First-principles data

With GGA-PBEsol, we obtain for Cl at the (10-13)[1-210] symmetric tilt grain boundary in hcp Ru (one solute atom per 0.67 nm²) (remark: only its sign in r2SCAN was checked against measurements) a Rice-Wang change in the work of separation per solute atom (negative if embrittling) (solute left where the cleavage finds it) of -4.11 eV.

Calculations on Cu at the Σ7 (321)/[-111] symmetric tilt GB in bcc Mo (solute coverage of one atom per 0.93 nm²) with RPBE (remark: only its sign in r2SCAN was checked against measurements) yield a Rice-Wang change in the work of separation per solute atom (negative if embrittling) (solute at its most stable site on either fracture surface) of -0.42 eV.

With r²SCAN, we obtain for N at the Σ13 (320)[001] symmetric tilt grain boundary in fcc Cu (one solute atom per 0.69 nm²) (remark: only its sign was checked against measurements) a Rice-Wang change in the work of separation per solute atom (negative if embrittling) (solute at its most stable site on either fracture surface) of -0.43 eV and a change in the work of separation per area (solute at its most stable site on either fracture surface) of -0.10 J/m².